First-principles data

* Si₃N₄ on polar Al₀.₂₅Ga₀.₇₅N surfaces, Si dangling bond (backed by three N) (charge -1; 5.2 Å into the amorphous Si3N4 from the interface at the N face (000-1) of Al0.25Ga0.75N; nearest its centre are Si at 0.0 Å, N at 1.8 Å and N at 1.8 Å) in a stack: PBEsol on HSE06 geometries (remark: atoms' shifts narrowly missed their lab check; one small model of the interface) initial-state shift in the 1s binding energy of one nitrogen atom caused by the defect centered 2.9 Å away -0.66 eV, initial-state shift in the 1s binding energy of one nitrogen atom caused by the defect centered 3.0 Å away -0.45 eV, defect-induced Si 2p XPS binding energy shift in the initial-state approximation, averaged over 2 atoms located 3.1 Å from the center of the defect -0.50 eV, initial-state shift in the 1s binding energy of one nitrogen atom caused by the defect centered 3.2 Å away -0.51 eV, initial-state shift in the 2p binding energy of one silicon atom caused by the defect centered 3.3 Å away -0.78 eV, initial-state shift in the 1s binding energy of one nitrogen atom caused by the defect centered 3.5 Å away -0.41 eV
* Si₃N₄-on-silicon system with (111) substrate orientation, N vacancy (charge -1; 1.2 Å into the amorphous Si3N4 from the interface; nearest its centre are Si at 1.6 Å, Si at 1.7 Å and Si at 2.1 Å) in a stack: PBEsol on HSE06 geometries (remark: atoms' shifts narrowly missed their lab check; one small model of the interface) defect-induced initial-state N 1s binding-energy shift for one atom 3.5 Å from the defect center (higher-valued of 2 site types at that distance) -0.21 eV, initial-state shift in the 2p binding energy of one silicon atom caused by the defect centered 3.7 Å away -0.41 eV, initial-state shift in the 1s binding energy of one nitrogen atom caused by the defect centered 3.7 Å away -0.09 eV, initial-state shift in the 1s binding energy of one nitrogen atom caused by the defect centered 3.8 Å away -0.10 eV
* orthorhombic Hf0.5Zr0.5O2 between TiN(111) electrodes with 5.6 more O per nm², Si on Ti's site (in the electrode's outer plane that the polarization points towards; nearest its centre are Si at 0.0 Å, N at 1.8 Å and O at 1.8 Å) in a stack: PBEsol on r2SCAN geometries (remark: atoms' shifts narrowly missed their lab check; one small model of the interface; the oxide has a head-to-head domain wall) initial-state shift in the 1s binding energy of one nitrogen atom caused by the defect centered 1.8 Å away -0.18 eV, initial-state shift in the 1s binding energy of one oxygen atom caused by the defect centered 1.8 Å away 0.10 eV, initial-state N 1s BE shift due to the defect for the atom with the lower of 2 distinct values 1.9 Å from its center -0.22 eV, defect-induced initial-state N 1s binding-energy shift for one atom 1.9 Å from the defect center (higher-valued of 2 site types at that distance) -0.14 eV, initial-state shift in the 1s binding energy of one oxygen atom caused by the defect centered 1.9 Å away 0.17 eV, initial-state shift in the 1s binding energy of one oxygen atom caused by the defect centered 2.6 Å away -0.26 eV